First-principles data

yttrium tantalum niobium oxide Y2TaNbO8 in C2, #5, neutral niobium self-interstitial, 24-atom cell, chemical potentials of the pure elements by RPBE (remark: doubtful: it includes the strain energy of another functional's geometry) -> formation energy 4.37 eV
potassium mercury bismuth antimonide K2Hg2BiSb in P-6m2, #187, neutral bismuth-site vacancy, 24-atom cell, chemical potentials of the pure elements by PBE+D4 (remark: doubtful: it includes the strain energy of another functional's geometry) -> formation energy 0.65 eV
HgZnS2 in R3m, neutral Zn-on-Hg antisite, 28-atom cell, from the pure elements by PET-OMat-S (machine-learned potential) -> formation energy -1.49 eV
Ge3Si5 in Amm2, #38, neutral silicon-site vacancy (next to 4 Ge), supercell size: 32 atoms, chemical potential limit: Ge-rich by rev-vdW-DF2 (remark: doubtful: it includes the strain energy of another functional's geometry) -> formation energy 2.12 eV
Pt2Al3 intermetallic in P-3m1, #164, neutral interstitial hydrogen atom, supercell size: 30 atoms, chemical potential limit: Al-rich by PET-MAD-S 1.6 (machine-learned potential) -> formation energy 0.68 eV
Cd2Be2S3Te in P3m1, neutral Cd-on-Be antisite (site 1 of 2), 32-atom cell, from the pure elements by PET-MAD-S 1.6 (machine-learned potential) -> formation energy 0.19 eV
AgNO2 in Imm2, #44, neutral silver-site vacancy, 32-atom cell, chemical potentials of the pure elements by rev-vdW-DF2 -> formation energy 0.79 eV
galena (PbS) in Fm-3m, neutral Pb vacancy, 32-atom cell, Pb-rich by PET-MAD-S 1.6 (machine-learned potential) -> formation energy 2.12 eV
lanthanum cobalt germanide LaCo2Ge in R-3m, #166, neutral lanthanum-site vacancy, 32-atom cell, chemical potentials of the pure elements by r²SCAN -> formation energy 3.81 eV
gallium aluminum arsenide Ga2Al5As7 in P1, #1, neutral gallium-site vacancy, 28-atom cell, chemical potentials of the pure elements by PET-MAD-S 1.6 (machine-learned potential) -> formation energy 4.15 eV
TiSn2Se6 in R-3, neutral Se vacancy, 36-atom cell, from the pure elements by optB88-vdW (remark: doubtful: it includes the strain energy of another functional's geometry) -> formation energy 0.49 eV
strontium hafnium tin oxide Sr2HfSnO6 in I4/m, #87, neutral strontium-site vacancy, 30-atom cell, chemical potentials of the pure elements by LDA (remark: doubtful: it includes the strain energy of another functional's geometry) -> formation energy 10.20 eV
CdHgSSe in R3m, #160, neutral mercury-on-selenium antisite defect, biaxially strained by -3% in the (0001) plane (ordered-cell indices), supercell of 28 atoms, chemical potentials of the pure elements by LDA (remark: doubtful: it includes the strain energy of another functional's geometry) -> formation energy 2.46 eV
Ge3Si11 in Cm, #8, neutral silicon-site vacancy (site 10 of 11), supercell size: 56 atoms, chemical potential limit: Ge-rich by r²SCAN -> formation energy 3.94 eV
magnesium zinc oxide MgZn3O4 in Amm2, #38, neutral magnesium self-interstitial, 32-atom cell, chemical potentials of the pure elements by MACE-MPA-0+D3(BJ) (machine-learned potential) -> formation energy -0.04 eV
NbMo2S3Se3 in P3m1, #156, neutral molybdenum-on-niobium antisite defect, 36-atom cell, chemical potentials of the pure elements by PBE+D3(BJ) -> formation energy 0.41 eV